Within PBEsol, GaScO3 (R3m) is found to have a lowest Γ-point phonon frequency excluding acoustic modes (imaginary reported as negative) of 100.5 1/cm, an ε∞ (isotropic average) of 4.832, a polarization-averaged long-wavelength refractive index of 2.198 and a signed birefringence (nε − nω) of -0.099. LuGaGe (P-6m2) was studied in MACE-MPA-0 (machine-learned potential), where its lowest Γ-point phonon frequency excluding acoustic modes (imaginary reported as negative) equals -72.39 1/cm. Within PET-OMat-S (machine-learned potential), Ta2WMoP4 (P3m1) is found to have a lowest Γ-point phonon frequency excluding acoustic modes (imaginary reported as negative) of 95.01 1/cm. wurtzite boron monophosphide was studied in PBE, where its lowest Γ-point phonon frequency excluding acoustic modes (imaginary reported as negative) equals 215.6 1/cm, its ε∞ (isotropic average) equals 9.098, its polarization-averaged long-wavelength refractive index equals 3.016 and its signed birefringence (nε − nω) equals 0.086. When BP (F-43m) is measured, the refractive index is 3.32 (at 488 nm, 298 K, Brewster angle). When BP (zincblende, F-43m) is measured, the electronic permittivity is 8.6. quartz (silicon(IV) oxide) (P3121) (-2.4% equibiaxial strain in (0001)) was studied in PBEsol, where its lowest Γ-point phonon frequency excluding acoustic modes (imaginary reported as negative) equals 130.7 1/cm, its ε∞ (isotropic average) equals 2.545, its polarization-averaged long-wavelength refractive index equals 1.595 and its signed birefringence (nε − nω) equals 0.019. Experimentally, unstrained SiO2 (quartz, P3121) has a refractive index of 1.544 (at 589 nm, birefringent) and a size of the birefringence of 0.009 (approximate value). Experimentally, unstrained SiO2 (α-quartz, P3121) has an electronic permittivity of 2.4. Cd8S2Se3Te3 (Pm) was studied in PET-MAD-S 1.6 (machine-learned potential), where its lowest Γ-point phonon frequency excluding acoustic modes (imaginary reported as negative) equals 22.73 1/cm. Within r²SCAN+D3(BJ), zinc monoselenide (P4/nmm) (+3% biaxial strain parallel to (001), zero out-of-plane strain) is found to have a lowest Γ-point phonon frequency excluding acoustic modes (imaginary reported as negative) of 81.89 1/cm. Within MACE-MPA-0 (machine-learned potential), ScTaO4 (P-4m2) is found to have a lowest Γ-point phonon frequency excluding acoustic modes (imaginary reported as negative) of -121.5 1/cm. Tl2BrI (P4/mmm) was studied in PET-OMAD-S (machine-learned potential), where its lowest Γ-point phonon frequency excluding acoustic modes (imaginary reported as negative) equals 14.53 1/cm. ZrMoN2 (P-6m2) (+1% biaxial strain parallel to (0001), zero out-of-plane strain) was studied in vdW-DF-cx, where its lowest Γ-point phonon frequency excluding acoustic modes (imaginary reported as negative) equals 134.4 1/cm. Within SevenNet-0 (machine-learned potential), Sr3Hf2TiO9 (P-3m1) is found to have a lowest Γ-point phonon frequency excluding acoustic modes (imaginary reported as negative) of -96.13 1/cm. GeZr2O6 (Immm) was studied in SevenNet-l3i5 (machine-learned potential), where its lowest Γ-point phonon frequency excluding acoustic modes (imaginary reported as negative) equals -244.2 1/cm. Within PBEsol, wurtzite cadmium(II) selenide (P63mc) is found to have a lowest Γ-point phonon frequency excluding acoustic modes (imaginary reported as negative) of 32.70 1/cm. Within PBE, Co2NiSi6 (I4/mmm) is found to have a lowest Γ-point phonon frequency excluding acoustic modes (imaginary reported as negative) of 145.4 1/cm. In2Al3P2As3 (R3m) was studied in MACE-MPA-0 (machine-learned potential), where its lowest Γ-point phonon frequency excluding acoustic modes (imaginary reported as negative) equals 37.62 1/cm. CaZnC2O6 (R-3) was studied in PBEsol, where its lowest Γ-point phonon frequency excluding acoustic modes (imaginary reported as negative) equals 128.7 1/cm, its ε∞ (isotropic average) equals 3.111, its polarization-averaged long-wavelength refractive index equals 1.764 and its signed birefringence (nε − nω) equals -0.226. Experiment gives it a refractive index of 1.75 (minrecordite, at 589 nm, in the basal plane).